Within PBEsol, Li2CrOCl5 in Cm is found to have a heat of formation of -1.39 eV per atom.
half-Heusler ZnNiSb was studied in rev-vdW-DF2, where its heat of formation equals -0.22 eV per atom.
Within PET-OMat-S (machine-learned potential), GaAlSTe2 in Cc is found to have a heat of formation of -0.53 eV per atom.
Within SCAN, TaNb3Ru4 in Imm2 (remark: doubtful: it includes the strain energy of another functional's geometry) is found to have a heat of formation of -0.28 eV per atom.
Rb2TlKH4 in Cmmm was studied in PET-OMAD-S (machine-learned potential), where its heat of formation equals -0.03 eV per atom.
LiCdTeI in R3m was studied in LDA, where its heat of formation equals -0.90 eV per atom.
Hf3TiC2N2 in Cmmm was studied in LDA, where its heat of formation equals -1.62 eV per atom.
Sc2NbB6 in P6/mmm was studied in rSCAN (remark: doubtful: it includes the strain energy of another functional's geometry), where its heat of formation equals -0.96 eV per atom.
Within PBEsol, Mg3ZrTi2N6 in C2/m is found to have a heat of formation of -1.45 eV per atom.
Within LDA, Y2Sc6C in Fm-3m (remark: doubtful: it includes the strain energy of another functional's geometry) is found to have a heat of formation of -0.06 eV per atom.
Within OFR2, Ga2CS in I-42d is found to have a heat of formation of -0.28 eV per atom.
GdGeO in C2/m was studied in r2SCAN, where its heat of formation equals -2.34 eV per atom.